## trigonal CaGa2MgPd2 (space group P-3m1, no. 164), Au at the Pd position (Au_Pd), sublattice concentration 1/12
HSE06 results
density of states within about 0.4 eV of the Fermi energy: 0.349 states/eV per atom

## Ga2STe, Ge at the Ga position (Ge_Ga) (next to 1 Ga, 1 S and 2 Te) in a sheet, sublattice concentration 1/16
LDA results
remark: doubtful
energy of substitution: 1.33 eV